crystal  system  theory  energy relative to the P63mc (form 1) phase [meV per atom]
wurtzite SiC  input structure: wurtzite (B4)  RPBE  3.82